{"compound": "gaseous OsOF2⁺", "system": "doublet, cation of: difluorooxoosmium", "method": "PBE0-D3(BJ)//ωB97X-D3(BJ)", "electronic energy of the S = 3/2 state relative to the S = 1/2 state [eV]": 0.36}
{"compound": "gaseous Rh(NH2)⁻", "system": "doublet, anion of: amidorhodium", "method": "r²SCAN-D4//ωB97X-D3(BJ)", "electronic energy of the S = 3/2 state relative to the S = 1/2 state [eV]": 0.21}
{"compound": "gaseous RuCpH⁻", "system": "doublet, anion of: (cyclopentadienyl)hydridoruthenium", "method": "r²SCAN-D4//ωB97X-D3(BJ)", "remark": "a ground state's spin is unsure", "electronic energy of the S = 3/2 state relative to the S = 1/2 state [eV]": 0.04}
{"compound": "gaseous RhOCl⁺", "system": "doublet, cation of: chlorooxorhodium", "method": "ωB97M-V//ωB97X-D3(BJ)", "remark": "a ground state's spin is unsure", "electronic energy of the S = 3/2 state relative to the S = 1/2 state [eV]": 0.12}
{"compound": "gaseous RhCl4", "system": "name: rhodium tetrachloride", "method": "B2GP-PLYP-D3(BJ)//ωB97X-D3(BJ)", "electronic energy of the S = 3/2 state relative to the S = 1/2 state [eV]": 0.29}
{"compound": "gaseous IrF2(OH)⁺", "system": "doublet, cation of: difluoro(hydroxo)iridium", "method": "PBE0-D3(BJ)//ωB97X-D3(BJ)", "electronic energy of the S = 3/2 state relative to the S = 1/2 state [eV]": 0.26}
{"compound": "gaseous OsS2⁻", "system": "doublet, anion of: osmium disulfide", "method": "PBE0-D3(BJ)//ωB97X-D3(BJ)", "electronic energy of the S = 3/2 state relative to the S = 1/2 state [eV]": 0.24}
{"compound": "gaseous Mo(CO)(CNMe)⁻", "system": "doublet, anion of: carbonyl(methyl isocyanide)molybdenum", "method": "PBE0-D3(BJ)//ωB97X-D3(BJ)", "electronic energy of the S = 3/2 state relative to the S = 1/2 state [eV]": 0.29}
{"compound": "gaseous CoCp(CO)(NH3)⁺", "system": "doublet, cation of: ammine(carbonyl)(cyclopentadienyl)cobalt", "method": "PBE0-D3(BJ)//ωB97X-D3(BJ)", "electronic energy of the S = 3/2 state relative to the S = 1/2 state [eV]": 0.52}
{"compound": "gaseous Rh(OMe)⁻", "system": "doublet, anion of: methoxorhodium", "method": "B2GP-PLYP-D3(BJ)//ωB97X-D3(BJ)", "remark": "a ground state's spin is unsure", "electronic energy of the S = 3/2 state relative to the S = 1/2 state [eV]": -0.04}
{"compound": "gaseous BiI⁻", "system": "doublet, anion of: bismuth monoiodide", "method": "PBE0-D3(BJ)//ωB97X-D3(BJ)", "remark": "a ground state's spin is unsure", "electronic energy of the S = 3/2 state relative to the S = 1/2 state [eV]": 0.08}
{"compound": "gaseous OsS3⁻", "system": "doublet, anion of: osmium trisulfide", "method": "ωB97M-V//ωB97X-D3(BJ)", "electronic energy of the S = 3/2 state relative to the S = 1/2 state [eV]": 0.55}
{"compound": "gaseous Zr(NH2)", "system": "name: amidozirconium", "method": "B2GP-PLYP-D3(BJ)//ωB97X-D3(BJ)", "remark": "a ground state's spin is unsure; spin-contaminated", "electronic energy of the S = 3/2 state relative to the S = 1/2 state [eV]": 0.27}
{"compound": "gaseous W(CO)3(PH3)⁺", "system": "doublet, cation of: tricarbonyl(phosphine)tungsten", "method": "r²SCAN-D4//ωB97X-D3(BJ)", "electronic energy of the S = 3/2 state relative to the S = 1/2 state [eV]": 0.52}
{"compound": "gaseous Co(NO)⁺", "system": "doublet, cation of: nitrosylcobalt", "method": "r²SCAN-D4//ωB97X-D3(BJ)", "electronic energy of the S = 3/2 state relative to the S = 1/2 state [eV]": 0.48}
{"compound": "gaseous IrHF3", "system": "name: trifluorohydridoiridium", "method": "B2GP-PLYP-D3(BJ)//ωB97X-D3(BJ)", "electronic energy of the S = 3/2 state relative to the S = 1/2 state [eV]": 0.24}
{"compound": "gaseous IrMeCl", "system": "name: chloro(methyl)iridium", "method": "B2GP-PLYP-D3(BJ)//ωB97X-D3(BJ)", "remark": "a ground state's spin is unsure", "electronic energy of the S = 3/2 state relative to the S = 1/2 state [eV]": 0.20}
{"compound": "gaseous IrCl3⁻", "system": "doublet, anion of: iridium trichloride", "method": "ωB97M-V//ωB97X-D3(BJ)", "remark": "a ground state's spin is unsure", "electronic energy of the S = 3/2 state relative to the S = 1/2 state [eV]": 0.12}
{"compound": "gaseous MoCl2(PMe3)2⁻", "system": "doublet, anion of: dichlorobis(trimethylphosphine)molybdenum", "method": "r²SCAN-D4//ωB97X-D3(BJ)", "remark": "a ground state's spin is unsure", "electronic energy of the S = 3/2 state relative to the S = 1/2 state [eV]": 0.06}
{"compound": "gaseous TiMeF⁻", "system": "doublet, anion of: fluoro(methyl)titanium", "method": "ωB97M-V//ωB97X-D3(BJ)", "electronic energy of the S = 3/2 state relative to the S = 1/2 state [eV]": 0.30}
{"compound": "gaseous RuCpMe⁻", "system": "doublet, anion of: (cyclopentadienyl)(methyl)ruthenium", "method": "B2GP-PLYP-D3(BJ)//ωB97X-D3(BJ)", "remark": "a ground state's spin is unsure; spin-contaminated", "electronic energy of the S = 3/2 state relative to the S = 1/2 state [eV]": 0.20}
{"compound": "gaseous Ru(OH)3", "system": "name: trihydroxoruthenium", "method": "PBE0-D3(BJ)//ωB97X-D3(BJ)", "electronic energy of the S = 3/2 state relative to the S = 1/2 state [eV]": 0.37}
{"compound": "gaseous W(OMe)3", "system": "name: trimethoxotungsten", "method": "PBE0-D3(BJ)//ωB97X-D3(BJ)", "electronic energy of the S = 3/2 state relative to the S = 1/2 state [eV]": 0.02}
{"compound": "gaseous MoOCl(NH2)⁻", "system": "doublet, anion of: amidochlorooxomolybdenum", "method": "r²SCAN-D4//ωB97X-D3(BJ)", "electronic energy of the S = 3/2 state relative to the S = 1/2 state [eV]": 0.14}
{"compound": "gaseous Ta(NEtMe)2", "system": "name: bis(ethylmethylamido)tantalum", "method": "ωB97M-V//ωB97X-D3(BJ)", "electronic energy of the S = 3/2 state relative to the S = 1/2 state [eV]": 0.37}
{"compound": "gaseous ReBr5⁺", "system": "doublet, cation of: rhenium pentabromide", "method": "B2GP-PLYP-D3(BJ)//ωB97X-D3(BJ)", "electronic energy of the S = 3/2 state relative to the S = 1/2 state [eV]": 0.68}
{"compound": "gaseous Mo(C4H6)(CO)⁻", "system": "doublet, anion of: (butadiene)(carbonyl)molybdenum", "method": "B2GP-PLYP-D3(BJ)//ωB97X-D3(BJ)", "remark": "a ground state's spin is unsure", "electronic energy of the S = 3/2 state relative to the S = 1/2 state [eV]": 0.53}
{"compound": "gaseous FeH2(CO)2⁻", "system": "doublet, anion of: dicarbonyldihydridoiron", "method": "B2GP-PLYP-D3(BJ)//ωB97X-D3(BJ)", "electronic energy of the S = 3/2 state relative to the S = 1/2 state [eV]": 0.75}
{"compound": "gaseous RhCl(NH2)", "system": "name: amidochlororhodium", "method": "r²SCAN-D4//ωB97X-D3(BJ)", "remark": "a ground state's spin is unsure", "electronic energy of the S = 3/2 state relative to the S = 1/2 state [eV]": -0.05}
{"compound": "gaseous Ru(MeCp)", "system": "name: (methylcyclopentadienyl)ruthenium", "method": "B2GP-PLYP-D3(BJ)//ωB97X-D3(BJ)", "electronic energy of the S = 3/2 state relative to the S = 1/2 state [eV]": 0.53}
{"compound": "gaseous IrF(CO)⁺", "system": "doublet, cation of: carbonylfluoroiridium", "method": "ωB97M-V//ωB97X-D3(BJ)", "electronic energy of the S = 3/2 state relative to the S = 1/2 state [eV]": 0.17}
{"compound": "gaseous RhI3⁺", "system": "doublet, rearranged, cation of: rhodium triiodide", "method": "PBE0-D3(BJ)//ωB97X-D3(BJ)", "remark": "a ground state's spin is unsure", "electronic energy of the S = 3/2 state relative to the S = 1/2 state [eV]": 0.28}